Calculated properties

In3BP4 (Imm2), +2.4% biaxial strain in the (001) plane by HSE06 (remark: doubtful) -> theoretical smallest direct gap 0.824 eV
Zr4Fe2IrRh (P4/mmm) by N12 -> net spin moment 0.22 μB/atom
Mg2Cu3SbO6 (R-3c), -2.4% biaxial strain in the (10-10) plane by r2SCAN -> out-of-plane strain normal to (10-10) 1.965 %
C5H9NO3S (#1), under 4.5 GPa by rVV10 -> theoretical VBM–CBM gap 3.73 eV